DFT results

With DD-RSH-CAM, we obtain for Pt on the Ge site in rutile germanium dioxide a zero-phonon energy for electron capture at a centre of charge +1 of 4.13 eV, a relaxation energy E_rel (electron capture, initial charge +1) of 0.83 eV, an average phonon energy for electron capture in charge state +1 of 93 meV, a lower-bound Huang-Rhys factor for capture of an electron by the defect with charge +1 of 8.9, a classical energy barrier to non-radiative electron capture by the defect in charge state +1 of 3.29 eV and a luminescence band maximum for radiative capture of an electron by the defect with charge +1 of 3.30 eV.
With DD-RSH-CAM, we obtain for Cr on Al's site in Al2SbAs (space group P-4m2) (an ordered alloy) (remark: this method missed its lab check on levels) a zero-phonon line energy E_ZPL for capture of a hole by the defect with charge -1 of 0.74 eV, a relaxation energy for hole capture in charge state -1 of 0.19 eV, an average phonon energy for hole capture in charge state -1 of 29 meV, a Huang–Rhys factor S (lower bound, hole capture, q = -1) of 6.7, a classical activation barrier to radiationless hole capture at a centre of charge -1 of 0.39 eV and an emission maximum assuming radiative hole capture by a center of charge -1 of 0.54 eV.
With DD-RSH-CAM, we obtain for Fe at an interstitial site in Al₄Sb₃As (space group P-43m) (atomically ordered alloy) (remark: a lower state may be missing; a less sure level; this method missed its lab check on levels) a zero-phonon line energy E_ZPL for capture of a hole by the defect with charge +1 of 0.81 eV, a relaxation energy for hole capture in charge state +1 of 0.14 eV, an average phonon energy for hole capture in charge state +1 of 37 meV, a Huang–Rhys factor S (lower bound, hole capture, q = +1) of 3.8, a classical activation barrier to radiationless hole capture at a centre of charge +1 of 0.81 eV and an emission maximum assuming radiative hole capture by a center of charge +1 of 0.67 eV.
With DD-RSH-CAM, we obtain for vanadium on the Cd site in hexagonal cadmium selenide (remark: this method missed its lab check on levels) a zero-phonon line energy E_ZPL for capture of a hole by the defect with charge 0 of 1.26 eV, a relaxation energy for hole capture in charge state 0 of 0.52 eV, an average phonon energy for hole capture in charge state 0 of 22 meV, a Huang–Rhys factor S (lower bound, hole capture, q = 0) of 23.7, a classical activation barrier to radiationless hole capture at a centre of charge 0 of 0.27 eV and an emission maximum assuming radiative hole capture by a center of charge 0 of 0.74 eV.
With DFT-HSE06, we obtain for Ru on In's site in zinc-blende InSb (space group F-43m) (remark: an unsure finite-size correction; this method missed its lab check on levels) a zero-phonon line energy E_ZPL for capture of a hole by the defect with charge 0 of 0.20 eV.
Calculations on Ag on the Ta site in tantalum(V) nitride (space group Cmcm) (Wyckoff position 8f, coordinated by 6 N at 2.09 Å on average) with r2SCAN with HSE06 band edges yield a zero-phonon energy for electron capture at a centre of charge -1 of 1.36 eV, a relaxation energy E_rel (electron capture, initial charge -1) of 0.46 eV, an average phonon energy for electron capture in charge state -1 of 61 meV, a lower-bound Huang-Rhys factor for capture of an electron by the defect with charge -1 of 7.5, a classical energy barrier to non-radiative electron capture by the defect in charge state -1 of 0.44 eV and a free-to-bound emission linewidth at room temperature (electron capture in charge state -1) of 0.43 eV.
With DD-RSH-CAM, we obtain for Mn on the Ti site in tetragonal perovskite barium titanate (remark: the perfect host is probably unstable at 0 K; this method missed its lab check on levels) a zero-phonon energy for electron capture at a centre of charge -1 of 2.38 eV, a relaxation energy E_rel (electron capture, initial charge -1) of 1.76 eV, an average phonon energy for electron capture in charge state -1 of 79 meV, a lower-bound Huang-Rhys factor for capture of an electron by the defect with charge -1 of 22.2 and a classical energy barrier to non-radiative electron capture by the defect in charge state -1 of 0.05 eV.
Calculations on Mo on Al's site in Ga3AlP4 (space group P-43m) (an ordered alloy) with DD-RSH-CAM yield a zero-phonon energy for electron capture at a centre of charge +1 of 1.19 eV, a relaxation energy E_rel (electron capture, initial charge +1) of 0.11 eV, a luminescence band maximum for radiative capture of an electron by the defect with charge +1 of 1.08 eV and a free-to-bound emission linewidth at room temperature (electron capture in charge state +1) of 0.18 eV.